Relaxed structures from a DFT study of a Se vacancy near the interface of amorphous Al2O3 on monolayer WSe2

They can include metastable forms and reference structures, such as a clean host or a free molecule. Learned potentials proposed many of the starting structures, and made any amorphous part.

A periodic cell (Al64H8O100Se31W16, charge +4), relaxed in r2SCAN+rVV10:
219
Lattice="13.1978 0 0 0 11.4296 0 0 0 19.3007" pbc="T T T"
Se 0.585 0.899 1.604
Se 3.846 0.948 1.583
Se 7.128 0.915 1.568
Se 10.451 0.942 1.587
Se 8.765 3.798 1.617
Se 12.101 3.816 1.639
Se 2.248 3.878 1.633
Se 5.444 3.874 1.632
Se 0.641 6.625 1.637
Se 7.041 6.623 1.626
Se 10.429 6.682 1.572
Se 2.267 9.405 1.613
Se 5.434 9.421 1.613
Se 8.771 9.49 1.588
Se 12.115 9.494 1.595
W 8.796 11.412 3.248
W 0.564 2.805 3.267
W 7.119 2.795 3.262
W 3.848 2.853 3.29
W 10.443 2.857 3.261
W 8.839 5.713 3.263
W 12.027 5.727 3.264
W 2.374 5.784 3.304
W 5.347 5.761 3.323
W 3.848 8.375 3.313
W 0.58 8.532 3.268
W 7.109 8.526 3.262
W 10.444 8.56 3.264
W 2.234 11.398 3.26
W 5.478 11.421 3.254
W 12.094 11.408 3.255
Se 0.565 0.917 4.921
Se 3.851 0.929 4.947
Se 7.136 0.914 4.937
Se 10.446 0.936 4.915
Se 2.196 3.827 4.943
Se 5.501 3.814 4.949
Se 8.772 3.791 4.926
Se 12.107 3.803 4.933
Se 0.569 6.612 4.91
Se 7.124 6.625 4.931
Se 2.251 9.468 4.916
Se 5.458 9.489 4.916
Se 8.773 9.5 4.904
Se 12.11 9.508 4.922
Se 10.439 6.673 4.97
Se 3.848 6.633 5.137
H 1.811 11.122 7.294
H 1.425 8.495 7.461
H 9.574 6.369 7.632
O 12.353 0.552 7.677
O 7.002 9.216 7.801
O 9.741 10.225 7.753
O 1.438 2.092 7.852
O 9.483 5.457 7.92
O 1.362 7.642 7.928
H 7.459 8.354 7.854
O 1.529 10.402 7.875
Al 10.647 0.348 8.114
O 6.879 6.092 8.085
O 4.268 7.447 8.103
O 6.6 0.308 8.199
O 9.122 1.107 8.181
O 12.055 6.005 8.246
O 7.123 3.346 8.269
O 11.739 3.268 8.275
O 12.184 8.96 8.327
O 4.321 1.854 8.351
Al 13.008 2.135 8.442
Al 8.044 10.799 8.367
O 4.436 4.653 8.453
Al 5.359 8.858 8.552
Al 5.423 3.216 8.68
Al 12.907 7.374 8.708
O 4.235 10.195 8.69
Al 13.036 10.551 8.66
Al 10.951 4.747 8.825
Al 7.962 4.939 8.787
Al 5.391 6.239 8.907
Al 5.075 0.33 8.978
Al 2.649 1.921 9.047
Al 2.75 7.245 8.985
Al 8.33 2.326 9.095
Al 10.605 9.391 9.054
O 9.381 3.693 9.507
Al 2.495 10.16 9.54
O 2.255 5.742 9.733
O 11.377 10.987 9.661
O 5.968 7.909 9.867
O 9.79 8.15 9.872
O 2.724 0.421 10.014
Al 3.592 4.532 10.089
O 0.742 10.029 10.091
O 8.388 10.439 10.096
O 13.16 1.684 10.2
O 2.858 8.472 10.27
O 2.479 3.121 10.366
O 5.321 3.315 10.487
O 0.083 7.344 10.465
O 7.751 1.696 10.593
O 7.606 4.982 10.617
O 10.69 5.487 10.638
O 4.837 5.817 10.613
O 5.136 0.588 10.703
Al 1.001 5.897 11.033
Al 8.562 8.938 11.146
Al 11.962 0.704 11.168
Al 9.249 4.435 11.227
O 0.091 4.395 11.272
Al 10.728 7.228 11.298
Al 8.563 0.25 11.442
Al 13.175 9.184 11.442
Al 6.158 1.789 11.511
Al 0.964 2.701 11.508
O 10.242 0.918 11.646
Al 6.004 4.723 11.55
Al 5.766 7.726 11.57
Al 3.56 0.539 11.664
O 11.456 8.837 11.719
O 9.109 7.432 11.991
Al 2.807 8.05 12.049
O 6.927 8.953 12.048
O 10.452 3.448 12.139
Al 11.747 4.692 12.171
O 2.142 6.293 12.348
O 12.633 10.814 12.274
O 3.583 10.338 12.368
O 7.081 0.444 12.544
O 1.847 1.065 12.494
O 9.102 10.087 12.49
O 12.552 1.831 12.638
O 6.612 3.27 12.612
O 6.471 6.338 12.606
O 1.269 8.777 12.6
O 11.698 6.443 12.678
O 4.412 7.739 12.707
O 4.325 1.876 12.775
O 1.84 3.501 13.034
O 4.54 4.746 13.024
O 8.773 5.075 13.101
Al 10.842 9.997 13.094
Al 10.598 1.905 13.22
Al 8.128 6.719 13.172
Al 0.33 0.507 13.482
Al 2.705 5.098 13.682
Al 7.362 9.636 13.655
O 8.756 2.2 13.808
Al 7.928 3.745 13.825
O 12.226 4.252 13.83
Al 5.084 6.41 13.842
Al 2.777 1.939 13.869
Al 5.207 3.18 13.895
O 10.822 0.093 14.068
Al 7.516 0.995 14.132
Al 3.958 10.312 14.054
Al 0.53 3.572 14.34
Al 11.845 7.079 14.305
Al 1.197 9 14.327
O 7.914 8.006 14.372
O 11.007 8.694 14.396
O 5.604 9.935 14.611
O 0.511 10.576 14.732
O 3.348 0.424 14.828
O 0.969 1.885 14.835
O 6.59 4.325 14.837
O 3.606 6.175 14.829
O 7.955 10.882 14.806
O 6.158 1.819 14.92
O 3.673 3.196 14.939
O 2.895 9.08 14.869
O 10.993 2.334 14.99
O 1.415 4.969 14.98
O 0.242 7.66 14.987
Al 11.251 4.082 15.348
O 11.161 5.96 15.513
O 5.895 6.906 15.5
Al 10.664 0.646 15.764
O 9.529 4.191 16.055
Al 7.61 7.635 16.125
Al 10.603 8.953 16.14
O 12.847 3.631 16.25
Al 4.411 6.429 16.362
Al 5.793 10.159 16.387
O 9.021 1.221 16.484
Al 6.655 4.732 16.542
Al 3.251 0.516 16.595
O 12.274 0.558 16.578
Al 0.327 1.874 16.628
O 9.456 7.715 16.572
O 9.957 10.483 16.557
Al 0.228 10.598 16.561
Al 8.267 10.926 16.559
Al 6.106 1.783 16.693
Al 3.653 3.491 16.698
Al 0.929 4.873 16.672
Al 9.722 5.949 16.73
Al 3.061 8.967 16.673
Al 0.218 7.835 16.8
O 7.208 9.226 16.837
O 7.83 5.974 16.932
O 12.184 9.1 16.928
O 4.88 4.791 16.999
O 4.103 10.393 16.98
O 6.623 0.169 17.088
O 1.549 0.539 17.079
Al 8.992 2.841 17.088
O 1.378 9.2 17.053
O 4.352 1.878 17.153
O 7.175 3.126 17.266
O 2.067 3.704 17.349
O 3.747 7.594 17.387
O 0.385 6.284 17.508
O 10.611 5.568 18.245
H 11.548 5.811 18.16
O 12.876 2.259 18.424
H 11.883 2.436 18.377
O 10.197 2.917 18.386
H 10.424 3.879 18.472
H 0.089 3.076 18.74

A periodic cell (Al64H8O100Se31W16), relaxed in HSE06+D3(BJ):
219
Lattice="13.1978 0 0 0 11.4296 0 0 0 19.3007" pbc="T T T"
Se 0.663 0.833 1.641
Se 10.531 0.847 1.637
Se 3.927 0.872 1.621
Se 7.211 0.854 1.613
Se 8.86 3.715 1.639
Se 2.325 3.786 1.649
Se 7.135 6.543 1.64
Se 2.326 9.334 1.633
Se 5.522 9.338 1.626
Se 8.858 9.404 1.621
Se 12.196 9.411 1.633
Se 12.173 3.738 1.672
Se 5.529 3.781 1.653
Se 0.712 6.553 1.664
Se 10.524 6.578 1.654
W 0.651 2.768 3.287
W 3.923 2.782 3.301
W 7.213 2.762 3.281
W 10.516 2.757 3.29
W 8.856 5.612 3.288
W 12.184 5.624 3.307
W 2.388 5.659 3.337
W 5.477 5.66 3.34
W 3.928 8.319 3.305
W 7.19 8.443 3.271
W 0.658 8.454 3.29
W 10.526 8.475 3.285
W 2.31 11.305 3.27
W 5.562 11.314 3.259
W 8.859 11.319 3.268
W 12.195 11.321 3.281
Se 0.659 0.846 4.91
Se 3.938 0.844 4.926
Se 7.209 0.84 4.917
Se 10.519 0.837 4.921
Se 8.861 3.704 4.939
Se 12.181 3.703 4.94
Se 0.665 6.542 4.941
Se 7.195 6.55 4.943
Se 10.514 6.576 4.939
Se 2.334 9.386 4.918
Se 5.526 9.396 4.908
Se 8.846 9.406 4.906
Se 12.19 9.422 4.931
Se 2.277 3.737 4.962
Se 5.58 3.73 4.954
Se 3.931 6.551 5.066
H 1.424 7.565 7.048
H 1.71 11.211 7.151
H 9.554 6.244 7.441
O 12.348 0.614 7.694
H 7.45 8.525 7.755
O 6.97 9.364 7.811
O 9.718 10.287 7.778
O 1.488 10.567 7.829
O 1.41 2.235 7.923
O 9.463 5.439 7.949
O 1.341 7.631 8.008
Al 10.636 0.414 8.06
O 4.23 7.511 8.128
O 9.113 1.15 8.232
O 6.875 6.125 8.156
O 6.627 0.461 8.327
O 7.078 3.396 8.327
O 12.029 6.044 8.349
O 4.295 1.943 8.401
O 11.685 3.274 8.363
O 12.15 8.994 8.361
Al 8.042 10.897 8.384
Al 12.981 2.193 8.464
O 4.401 4.737 8.533
Al 5.323 8.941 8.502
O 4.235 10.312 8.612
Al 13.013 10.588 8.604
Al 5.384 3.303 8.707
Al 12.88 7.415 8.741
Al 10.932 4.768 8.84
Al 7.95 4.963 8.826
Al 5.372 6.31 8.904
Al 5.062 0.423 8.99
Al 2.622 2.023 9.079
Al 8.267 2.346 9.116
Al 2.742 7.336 9.058
Al 10.582 9.463 9.065
Al 2.458 10.294 9.369
O 9.32 3.712 9.547
O 11.366 11.044 9.653
O 5.933 8.018 9.832
O 2.322 5.853 9.873
O 9.782 8.218 9.899
O 2.718 0.49 10.018
O 0.737 10.095 10.035
O 8.38 10.481 10.114
O 13.161 1.738 10.231
Al 3.612 4.614 10.193
O 2.895 8.686 10.214
O 2.479 3.194 10.427
O 5.287 3.38 10.528
O 0.133 7.426 10.484
O 7.744 1.736 10.649
O 5.105 0.627 10.732
O 7.601 5.018 10.668
O 10.648 5.508 10.662
O 4.922 5.911 10.651
Al 1.018 5.972 11.131
Al 8.545 8.961 11.131
Al 11.961 0.725 11.152
Al 9.236 4.441 11.246
O 0.067 4.452 11.267
Al 10.701 7.254 11.295
Al 13.192 9.209 11.383
Al 8.567 0.28 11.45
Al 6.154 1.803 11.543
Al 0.911 2.791 11.502
Al 5.758 7.659 11.504
Al 6.023 4.74 11.584
Al 3.527 0.609 11.661
O 10.246 0.927 11.658
O 11.472 8.852 11.718
O 9.088 7.451 11.985
Al 3.004 8.679 12.002
O 6.913 8.92 12.022
O 10.442 3.474 12.165
Al 11.731 4.716 12.176
O 12.64 10.832 12.242
O 3.614 10.361 12.4
O 1.875 1.006 12.535
O 2.024 6.195 12.495
O 1.324 8.864 12.546
O 9.086 10.088 12.49
O 7.069 0.424 12.552
O 12.56 1.842 12.641
O 6.604 3.275 12.635
O 6.442 6.353 12.635
O 4.387 7.79 12.626
O 11.676 6.466 12.659
O 4.311 1.883 12.793
O 4.526 4.759 13.015
O 1.802 3.451 13.058
O 8.738 5.1 13.117
Al 10.845 10.002 13.071
Al 10.599 1.92 13.219
Al 8.1 6.739 13.156
Al 0.327 0.506 13.466
Al 7.381 9.652 13.6
Al 2.647 5.099 13.71
O 8.738 2.198 13.773
O 12.232 4.279 13.827
Al 5.006 6.458 13.793
Al 2.746 1.961 13.879
Al 5.203 3.205 13.902
Al 7.947 3.756 13.869
O 10.821 0.081 14.043
Al 7.517 0.999 14.133
Al 3.962 10.389 14.126
Al 11.821 7.072 14.284
O 7.903 8.032 14.342
Al 1.196 8.976 14.282
Al 0.497 3.55 14.367
O 10.992 8.691 14.371
O 5.592 9.969 14.606
O 0.511 10.552 14.692
O 0.951 1.862 14.842
O 6.565 4.303 14.841
O 3.582 6.187 14.824
O 2.896 9.109 14.826
O 7.939 10.872 14.782
O 3.342 0.466 14.851
O 6.152 1.808 14.914
O 3.674 3.204 14.938
O 0.227 7.651 14.93
O 10.997 2.32 14.975
O 1.425 4.903 15.029
Al 11.23 4.062 15.318
O 5.864 6.947 15.433
O 11.121 5.948 15.468
Al 10.655 0.65 15.722
O 9.44 4.181 15.919
Al 7.584 7.642 16.077
Al 10.586 8.948 16.111
O 12.829 3.608 16.238
Al 4.423 6.436 16.329
O 8.982 1.203 16.403
Al 5.789 10.161 16.378
O 12.263 0.516 16.523
Al 6.648 4.705 16.536
O 9.431 7.708 16.513
O 9.944 10.478 16.528
Al 0.218 10.577 16.514
Al 8.256 10.917 16.529
Al 3.231 0.535 16.619
Al 0.287 1.849 16.635
Al 3.054 8.972 16.64
Al 6.104 1.774 16.685
Al 3.648 3.496 16.696
Al 0.914 4.821 16.703
Al 9.676 5.936 16.659
Al 0.209 7.813 16.75
O 7.197 9.225 16.806
O 7.79 5.984 16.857
O 12.177 9.077 16.873
O 4.089 10.401 16.938
Al 8.993 2.825 17.003
O 4.878 4.802 16.973
O 1.367 9.177 16.978
O 6.617 0.161 17.067
O 1.528 0.511 17.057
O 4.352 1.882 17.14
O 7.178 3.111 17.236
O 3.774 7.619 17.333
O 2.071 3.667 17.352
O 0.4 6.278 17.449
O 10.499 5.482 18.144
O 10.246 2.867 18.219
H 11.401 5.806 18.212
H 11.815 2.365 18.347
O 12.805 2.159 18.384
H 10.427 3.823 18.387
H 0.016 2.836 18.932

A periodic cell (Al64H8O100Se31W16, charge -1, net moment 1 μB), relaxed in HSE06+D3(BJ):
219
Lattice="13.1978 0 0 0 11.4296 0 0 0 19.3007" pbc="T T T"
Se 3.77 0.705 1.641
Se 7.049 0.695 1.646
Se 0.505 0.672 1.657
Se 10.369 0.703 1.694
Se 5.387 3.648 1.7
Se 8.699 3.564 1.672
Se 12.011 3.591 1.705
Se 2.146 3.652 1.688
Se 0.523 6.409 1.668
Se 6.996 6.404 1.654
Se 10.36 6.428 1.693
Se 2.161 9.154 1.663
Se 5.365 9.164 1.659
Se 8.698 9.259 1.651
Se 12.033 9.256 1.656
W 0.482 2.604 3.313
W 3.761 2.616 3.315
W 7.061 2.6 3.32
W 10.359 2.636 3.328
W 8.693 5.464 3.322
W 12.029 5.479 3.34
W 3.767 8.114 3.32
W 0.474 8.284 3.321
W 7.05 8.284 3.308
W 10.364 8.334 3.313
W 2.151 11.144 3.291
W 5.399 11.151 3.29
W 8.682 11.155 3.308
W 12.059 11.154 3.307
W 2.14 5.537 3.387
W 5.389 5.542 3.391
Se 0.517 0.686 4.932
Se 3.773 0.688 4.945
Se 10.375 0.69 4.917
Se 2.173 9.215 4.931
Se 5.359 9.223 4.93
Se 8.69 9.248 4.945
Se 7.034 0.68 4.953
Se 2.119 3.562 4.977
Se 5.411 3.558 4.977
Se 8.696 3.562 4.977
Se 12.034 3.559 4.972
Se 0.463 6.399 5.01
Se 7.069 6.411 4.999
Se 10.355 6.432 4.961
Se 12.028 9.264 4.964
Se 3.76 6.36 5.09
H 1.467 8.229 7.128
H 1.652 11.377 7.229
Al 10.526 0.473 7.426
H 9.557 6.321 7.448
O 12.243 0.657 7.721
H 7.477 8.57 7.73
O 9.732 10.319 7.719
O 6.995 9.403 7.827
O 1.381 2.176 7.929
O 1.461 10.669 7.855
O 9.481 5.522 7.968
O 1.361 7.779 7.978
O 9.12 1.196 8.084
O 4.252 7.536 8.094
O 6.886 6.157 8.169
O 7.118 3.428 8.294
O 11.759 3.408 8.334
O 12.046 6.159 8.32
O 12.167 9.097 8.315
O 6.644 0.487 8.353
O 4.306 1.964 8.385
Al 8.068 10.94 8.374
Al 12.941 2.221 8.473
O 4.415 4.741 8.503
Al 5.336 8.966 8.478
O 4.246 10.338 8.594
Al 5.419 3.315 8.679
Al 12.889 7.534 8.704
Al 12.986 10.678 8.691
Al 10.98 4.871 8.82
Al 7.973 4.995 8.815
Al 5.373 6.33 8.893
Al 5.067 0.448 8.991
Al 8.336 2.38 9.049
Al 2.752 7.407 9.004
Al 2.631 2.045 9.059
Al 10.624 9.625 9.082
Al 2.472 10.339 9.366
O 9.364 3.751 9.514
O 2.285 5.916 9.777
O 5.916 8.037 9.825
O 11.522 10.982 9.825
O 9.904 8.312 9.91
O 2.771 0.53 10.021
Al 3.565 4.684 10.117
O 0.8 10.123 10.062
O 8.496 10.525 10.087
O 13.172 1.776 10.234
O 2.941 8.719 10.197
O 2.49 3.247 10.385
O 5.396 3.348 10.492
O 0.114 7.479 10.468
O 7.839 1.754 10.59
O 10.694 5.553 10.65
O 4.9 5.887 10.62
O 5.158 0.642 10.733
O 7.638 5.043 10.655
Al 1.02 6.027 11.084
Al 8.649 9.006 11.121
Al 11.996 0.727 11.157
Al 9.284 4.474 11.212
O 0.091 4.497 11.254
Al 10.784 7.305 11.287
Al 8.65 0.326 11.43
Al 0.024 9.27 11.403
Al 6.242 1.844 11.466
Al 0.918 2.832 11.491
Al 6.038 4.752 11.541
Al 5.821 7.748 11.507
Al 3.58 0.643 11.662
O 10.3 0.974 11.692
O 11.54 8.869 11.822
O 9.143 7.478 11.951
Al 3.046 8.714 11.979
O 6.992 8.987 11.989
O 10.478 3.514 12.154
Al 11.763 4.754 12.175
O 12.697 10.873 12.295
O 2.089 6.201 12.414
O 3.663 10.39 12.39
O 7.15 0.475 12.515
O 1.925 1.024 12.542
O 1.373 8.886 12.546
O 9.154 10.124 12.494
O 6.655 3.294 12.608
O 6.485 6.405 12.585
O 4.436 7.833 12.606
O 12.623 1.893 12.652
O 11.717 6.492 12.667
O 4.336 1.92 12.787
O 1.839 3.481 13.034
O 4.589 4.783 12.993
O 8.78 5.139 13.105
Al 8.147 6.773 13.121
Al 10.913 10.043 13.109
Al 10.652 1.968 13.229
Al 0.384 0.55 13.48
Al 7.475 9.697 13.576
Al 2.688 5.128 13.667
O 8.789 2.245 13.782
Al 7.98 3.791 13.83
O 12.268 4.311 13.822
Al 5.055 6.482 13.755
Al 2.791 1.992 13.87
Al 5.247 3.221 13.871
O 10.876 0.123 14.072
Al 7.568 1.04 14.106
Al 4.016 10.422 14.114
Al 0.538 3.58 14.347
Al 11.866 7.125 14.284
O 7.962 8.066 14.314
Al 1.25 9.025 14.28
O 11.035 8.735 14.411
O 5.651 10.014 14.583
O 0.574 10.598 14.711
O 3.398 0.496 14.847
O 1.016 1.905 14.846
O 6.611 4.331 14.816
O 3.625 6.22 14.779
O 2.952 9.146 14.821
O 8.002 10.921 14.769
O 6.199 1.835 14.893
O 3.722 3.238 14.917
O 0.277 7.702 14.927
O 11.049 2.366 14.982
O 1.468 4.943 14.993
Al 11.284 4.108 15.326
O 5.913 6.976 15.39
O 11.178 5.996 15.469
Al 10.723 0.703 15.744
O 9.51 4.228 15.943
Al 7.639 7.679 16.052
Al 10.643 8.99 16.145
O 12.881 3.653 16.23
Al 4.47 6.468 16.284
O 9.045 1.248 16.415
Al 5.849 10.202 16.354
O 12.336 0.579 16.543
Al 6.698 4.742 16.509
O 9.479 7.751 16.521
O 10.002 10.523 16.549
Al 0.285 10.63 16.529
Al 8.317 10.966 16.52
Al 3.298 0.567 16.613
Al 0.379 1.911 16.649
Al 3.115 9.009 16.632
Al 6.163 1.813 16.665
Al 3.701 3.525 16.671
Al 0.97 4.862 16.674
Al 9.733 5.978 16.66
Al 0.273 7.861 16.749
O 7.837 6.024 16.827
O 7.252 9.261 16.778
O 4.923 4.838 16.939
O 12.24 9.122 16.894
O 4.155 10.434 16.929
O 6.675 0.2 17.049
Al 9.053 2.87 17.015
O 1.431 9.223 16.979
O 1.6 0.552 17.063
O 4.414 1.919 17.123
O 7.23 3.152 17.216
O 2.11 3.671 17.302
O 3.831 7.644 17.3
O 0.488 6.322 17.427
O 10.553 5.528 18.143
O 10.298 2.903 18.238
H 11.438 5.88 18.257
O 12.92 2.227 18.4
H 11.935 2.428 18.39
H 10.481 3.855 18.412
H 0.156 2.859 18.983

A periodic cell (Al64H8O100Se31W16, charge -1, net moment 1 μB), relaxed in HSE06+D3(BJ):
219
Lattice="13.1978 0 0 0 11.4296 0 0 0 19.3007" pbc="T T T"
Se 0.73 0.933 1.63
Se 3.994 0.97 1.603
Se 7.279 0.969 1.591
Se 10.6 0.953 1.623
Se 8.924 3.829 1.621
Se 2.384 3.86 1.618
Se 5.576 3.894 1.625
Se 7.194 6.666 1.614
Se 10.594 6.687 1.637
Se 2.421 9.443 1.636
Se 5.615 9.463 1.584
Se 8.935 9.52 1.601
Se 12.266 9.518 1.615
Se 12.241 3.843 1.661
Se 0.79 6.635 1.669
W 8.928 0.003 3.249
W 7.264 8.572 3.249
W 5.637 11.424 3.239
W 0.716 2.861 3.277
W 3.98 2.873 3.281
W 7.273 2.878 3.254
W 10.579 2.862 3.274
W 2.444 5.678 3.345
W 8.918 5.726 3.264
W 12.242 5.728 3.298
W 5.505 5.793 3.291
W 4.07 8.48 3.31
W 0.721 8.563 3.269
W 10.595 8.586 3.267
W 2.377 11.42 3.259
W 12.258 11.425 3.268
Se 0.72 0.944 4.905
Se 4.01 0.947 4.911
Se 10.582 0.943 4.91
Se 7.277 0.963 4.894
Se 8.917 3.817 4.91
Se 12.241 3.806 4.925
Se 5.635 3.854 4.914
Se 0.723 6.659 4.92
Se 7.244 6.663 4.902
Se 10.569 6.686 4.924
Se 2.391 9.504 4.893
Se 5.632 9.536 4.913
Se 8.917 9.521 4.884
Se 12.26 9.525 4.914
Se 2.339 3.795 4.97
Se 3.978 6.672 5.035
H 1.357 7.337 7.038
H 1.804 10.576 6.954
H 9.54 6.18 7.387
O 12.366 0.576 7.704
H 7.455 8.526 7.709
O 6.971 9.356 7.821
O 9.72 10.272 7.785
O 1.394 2.289 7.949
O 9.448 5.408 7.945
O 1.504 10.448 7.859
O 1.313 7.532 7.99
Al 10.644 0.402 8.051
O 4.217 7.49 8.142
O 9.114 1.127 8.242
O 6.857 6.099 8.161
O 7.063 3.373 8.329
O 6.633 0.459 8.352
O 4.286 1.918 8.409
O 11.639 3.208 8.373
O 12.018 5.987 8.379
O 12.142 8.956 8.38
Al 8.045 10.884 8.383
Al 12.971 2.169 8.467
O 4.382 4.714 8.541
Al 5.325 8.913 8.502
O 4.242 10.284 8.637
Al 13.021 10.543 8.589
Al 5.369 3.282 8.7
Al 12.862 7.368 8.742
Al 10.905 4.718 8.837
Al 7.935 4.939 8.821
Al 5.355 6.284 8.903
Al 5.058 0.403 8.997
Al 2.718 7.301 9.046
Al 2.609 2.001 9.075
Al 8.246 2.315 9.112
Al 10.576 9.448 9.073
Al 2.461 10.26 9.386
O 9.298 3.689 9.549
O 11.357 11.025 9.658
O 5.931 7.993 9.835
O 2.314 5.825 9.89
O 9.767 8.203 9.902
O 2.708 0.467 10.017
O 0.725 10.107 10.054
O 8.367 10.465 10.119
O 13.148 1.724 10.242
Al 3.603 4.586 10.201
O 2.865 8.647 10.217
O 2.478 3.162 10.444
O 5.28 3.357 10.529
O 0.122 7.409 10.486
O 5.092 0.61 10.741
O 7.736 1.722 10.659
O 7.587 4.998 10.671
O 10.624 5.484 10.671
O 4.912 5.889 10.656
Al 11.947 0.7 11.148
Al 1.003 5.955 11.135
Al 8.526 8.943 11.128
Al 9.216 4.415 11.248
O 0.052 4.436 11.271
Al 10.68 7.234 11.293
Al 13.174 9.195 11.381
Al 8.553 0.262 11.453
Al 6.143 1.788 11.544
Al 0.901 2.774 11.498
Al 5.741 7.634 11.504
Al 6.013 4.719 11.584
Al 3.509 0.592 11.662
O 10.232 0.902 11.663
O 11.455 8.832 11.718
O 9.067 7.433 11.985
Al 2.978 8.647 12.006
O 6.893 8.9 12.023
O 10.424 3.452 12.166
Al 11.71 4.699 12.172
O 12.612 10.81 12.256
O 3.59 10.337 12.397
O 1.855 0.986 12.54
O 2.002 6.187 12.504
O 9.068 10.066 12.494
O 7.054 0.404 12.556
O 6.587 3.257 12.642
O 6.424 6.331 12.639
O 4.369 7.768 12.627
O 1.3 8.848 12.551
O 12.537 1.821 12.651
O 11.656 6.45 12.659
O 4.289 1.863 12.799
O 4.503 4.739 13.014
O 1.78 3.434 13.06
O 8.719 5.081 13.123
Al 10.831 9.988 13.07
Al 10.584 1.899 13.219
Al 8.081 6.719 13.156
Al 0.305 0.49 13.473
Al 7.365 9.635 13.597
Al 2.623 5.08 13.711
O 8.718 2.18 13.771
O 12.208 4.263 13.825
Al 4.985 6.435 13.793
Al 2.724 1.942 13.883
Al 5.183 3.185 13.902
Al 7.935 3.741 13.888
O 10.797 0.062 14.05
Al 7.502 0.98 14.138
Al 3.938 10.368 14.125
Al 11.798 7.056 14.284
O 7.88 8.012 14.342
Al 1.172 8.961 14.287
Al 0.471 3.531 14.368
O 10.97 8.676 14.373
O 5.569 9.952 14.606
O 0.49 10.538 14.697
O 0.937 1.847 14.847
O 6.538 4.287 14.843
O 3.56 6.166 14.822
O 2.874 9.09 14.828
O 7.919 10.85 14.784
O 3.32 0.444 14.854
O 6.134 1.79 14.916
O 3.654 3.185 14.937
O 0.202 7.636 14.932
O 10.971 2.305 14.974
O 1.401 4.885 15.028
Al 11.203 4.045 15.314
O 5.837 6.931 15.433
O 11.091 5.93 15.463
Al 10.637 0.638 15.727
O 9.399 4.163 15.896
Al 7.558 7.626 16.076
Al 10.564 8.934 16.114
O 12.797 3.595 16.23
Al 4.395 6.417 16.328
O 8.953 1.186 16.392
Al 5.767 10.142 16.379
O 12.249 0.512 16.523
Al 6.617 4.688 16.541
O 9.408 7.693 16.509
O 9.924 10.465 16.533
Al 0.198 10.569 16.521
Al 8.235 10.898 16.533
Al 3.211 0.513 16.624
Al 3.031 8.955 16.645
Al 0.284 1.847 16.655
Al 6.081 1.754 16.688
Al 3.618 3.468 16.696
Al 0.884 4.798 16.701
Al 9.645 5.919 16.652
O 7.762 5.968 16.847
Al 0.188 7.799 16.755
O 7.175 9.207 16.803
O 12.155 9.062 16.873
O 4.069 10.381 16.938
Al 8.964 2.809 16.994
O 4.843 4.781 16.971
O 1.344 9.163 16.974
O 6.595 0.142 17.064
O 1.509 0.491 17.061
O 4.331 1.861 17.136
O 7.152 3.094 17.232
O 2.022 3.603 17.321
O 3.747 7.598 17.329
O 0.392 6.262 17.44
O 10.444 5.449 18.137
O 10.228 2.844 18.19
H 11.782 2.346 18.341
H 11.318 5.814 18.284
O 12.774 2.153 18.384
H 10.4 3.798 18.38
H 13.163 2.804 18.978
